First-principles data

When Ti6MnFe14Si7 in R-3 (double counting: fixed, bands: r2scan, kelvin: 600) is calculated with r²SCAN+DMFT at 600 K with a fixed double counting, paramagnetic, with an assumed rate for phonons (remark: sensitive to the assumed scattering), the paramagnet's Seebeck coefficient at 600 K by DMFT is -99 μV/K. We ran r²SCAN+DMFT at 600 K with a fixed double counting, paramagnetic, with an assumed rate for phonons on tetragonal Mn4FeAl5Si5 in #107 (double counting: fixed, bands: r2scan, kelvin: 600) (remark: sensitive to the assumed scattering) and found that its paramagnet's Seebeck coefficient at 600 K by DMFT is -116 μV/K.